- (0 1 0) orthorhombic ZnGaNO surface (Pmc2$_{1}$), 11.2 Å slab: r2SCAN meta-GGA ionization energy 6.0 eV
- (1 1 0) tetragonal NbRhAu surface (I4mm), 7.1 Å slab: WC work function 5.0 eV
- BiSF (P3m1), sheet, 2 layers: HSE12 (remark: doubtful) electron affinity 5.7 eV
- (0 1 0) orthorhombic AgSnCrSe$_{3}$ surface (Cmcm), 7.2 Å slab: HSE06 hybrid DFT largest spin moment on one atom 3.074 μB
- orthorhombic ordered Ge$_{0.5}$Si$_{0.5}$O$_{2}$ (Pmmm), chlorine-for-oxygen substitution (Cl$_{\mathrm{O}}$) (next to 3 Ge), 1 in every 32 substituted: r2SCAN meta-GGA calculated widest gap near the Fermi level 3.261 eV, calculated gap between filled and empty levels 0.000 eV
- Y2PdGe (P21/m), (001) surface, 14.5 Å film: optB88-vdW density of states within about 0.2 eV of the Fermi level 0.422 states/eV per atom
- trigonal ordered In$_{0.625}$Ga$_{0.375}$Se$_{0.625}$S$_{0.375}$ (P3m1), neutral gallium-site vacancy (V$_{\mathrm{Ga}}$) (site 1 of 3), 48-site supercell, all Δμ = 0 relative to the elemental phases: SevenNet-0+D3(BJ) (machine-learned potential) formation energy 1.5 eV
- (1 1 0) tetragonal NiAu$_{4}$Cu$_{5}$ surface (P4/mmm), 6.2 Å slab: HSE06 hybrid DFT calculated band gap 0.0 eV
- cubic IrCuAl$_{2}$ (Fm-3m): r2SCAN+rVV10+SOC density of states within about 0.4 eV of the Fermi level 0.357 states/eV per atom
- monoclinic ordered Sn$_{0.4}$Ge$_{0.6}$S$_{0.2}$Te$_{0.8}$ (Cm), bismuth-for-germanium substitution (Bi$_{\mathrm{Ge}}$) (6-fold site), 1 in every 9 substituted: rev-vdW-DF2 (remark: doubtful: it includes the strain energy of another functional's geometry) substitution energy 0.3 eV
- monoclinic ordered Sn$_{0.5}$Ge$_{0.5}$Sb$_{2}$Te$_{4}$ (C2/m), atomically thin sheet, 1 monolayer: r2SCAN+rVV10 electron affinity 4.2 eV
- Sc2ZnAl2 (P4/mbm), (100) surface, 6.5 Å film: r2SCAN meta-GGA surface energy 1.5 J/m²